Simulation summary

crystal	symmetry	theory	remark	result
Cs₂PdI₂Cl₄	I4/mmm	r2SCAN+rVV10 shifted to the HSE06 gap	-	n(0) 2.64; ε_inf 6.98; optical birefringence (λ → ∞) 1.454; birefringence at a wavelength of 589 nm 0.855; energy at which direct absorption first reaches 1 per micrometre 1.80 eV; calculated absorption onset energy minus bandgap 0.28 eV
Tl₂CuAsO₄	P2₁	r2SCAN shifted to the HSE06 gap	-	n(0) 2.13; ε_inf 4.54; refractive index at 589 nm 2.23; optical birefringence (λ → ∞) 0.066; birefringence at a wavelength of 589 nm 0.096; Abbe number 15
half-Heusler HoNiSb	-	r2SCAN shifted to the HSE06 gap	4f levels left out	n(0) 3.97; ε_inf 15.8; refractive index at 589 nm 4.59; energy at which direct absorption first reaches 1 per micrometre 1.54 eV; calculated absorption onset energy minus bandgap 1.11 eV; energy at which direct absorption first reaches 10 per micrometre 1.58 eV
Rb2Li2TeSe	P4mm	r2SCAN+rVV10 shifted to the HSE06 gap	-	n(0) 2.05; ε_inf 4.19; refractive index at 589 nm 2.15; optical birefringence (λ → ∞) 0.005; birefringence at a wavelength of 589 nm 0.007; Abbe number 13
Sr₇H₁₂Br₂	P6̄	r2SCAN shifted to the HSE06 gap	-	n(0) 1.90; ε_inf 3.61; refractive index at 589 nm 1.95; optical birefringence (λ → ∞) 0.018; birefringence at a wavelength of 589 nm 0.024; Abbe number 23
Li₄ReO₅	P1̄	r2SCAN shifted to the HSE06 gap	-	n(0) 2.17; ε_inf 4.70; refractive index at 589 nm 2.25; optical birefringence (λ → ∞) 0.178; birefringence at a wavelength of 589 nm 0.655; energy at which direct absorption first reaches 1 per micrometre 1.81 eV
Rb₂HfO₂(OH)₂	C2/m	r2SCAN shifted to the HSE06 gap	-	n(0) 1.71; ε_inf 2.94; refractive index at 589 nm 1.74; optical birefringence (λ → ∞) 0.104; birefringence at a wavelength of 589 nm 0.110; Abbe number 49
CsFe(CN)₃	Fm3̄m	r2SCAN shifted to the HSE06 gap	-	n(0) 1.86; ε_inf 3.45; refractive index at 589 nm 1.89; Abbe number 40; energy at which direct absorption first reaches 1 per micrometre 5.51 eV; calculated absorption onset energy minus bandgap 0.42 eV
Tl₃PaGe₂Te₆	C2/m	r2SCAN+rVV10 shifted to the HSE06 gap	-	n(0) 3.76; ε_inf 14.1; refractive index at 589 nm 5.25; optical birefringence (λ → ∞) 0.114; birefringence at a wavelength of 589 nm 0.745; energy at which direct absorption first reaches 1 per micrometre 1.81 eV
Cs₂PuI₂Br₄	I4/mmm	r2SCAN+rVV10 shifted to the HSE06 gap	-	n(0) 1.96; ε_inf 3.85; refractive index at 589 nm 2.13; optical birefringence (λ → ∞) 0.093; birefringence at a wavelength of 589 nm 0.156; energy at which direct absorption first reaches 1 per micrometre 2.24 eV
MgCrTi(PO₄)₃	R3c	r2SCAN+U shifted to the HSE06 gap	-	n(0) 1.77; ε_inf 3.12; refractive index at 589 nm 1.80; optical birefringence (λ → ∞) 0.021; birefringence at a wavelength of 589 nm 0.022; Abbe number 30
Na₃Y₂PuS₆	C2/m	r2SCAN shifted to the HSE06 gap	-	n(0) 2.13; ε_inf 4.52; refractive index at 589 nm 2.20; optical birefringence (λ → ∞) 0.137; birefringence at a wavelength of 589 nm 0.169; energy at which direct absorption first reaches 1 per micrometre 2.96 eV
Rb3ErY2S6	C2/m	r2SCAN+rVV10 shifted to the HSE06 gap	-	n(0) 2.14; ε_inf 4.57; refractive index at 589 nm 2.23; optical birefringence (λ → ∞) 0.078; birefringence at a wavelength of 589 nm 0.098; Abbe number 16
BiAlTeO₆	P312	r2SCAN shifted to the HSE06 gap + spin-orbit coupling	-	n(0) 2.05; ε_inf 4.19; refractive index at 589 nm 2.13; optical birefringence (λ → ∞) 0.025; birefringence at a wavelength of 589 nm 0.034; Abbe number 17
C4H6CoO6	P21/c	r2SCAN+U+rVV10 shifted to the HSE06 gap	-	n(0) 1.64; ε_inf 2.69; refractive index at 589 nm 1.66; optical birefringence (λ → ∞) 0.051; birefringence at a wavelength of 589 nm 0.054; Abbe number 53
KInCr₂O₈	R3̄	r2SCAN shifted to the HSE06 gap	-	n(0) 2.04; ε_inf 4.14; refractive index at 589 nm 2.12; optical birefringence (λ → ∞) 0.046; birefringence at a wavelength of 589 nm 0.053; Abbe number 17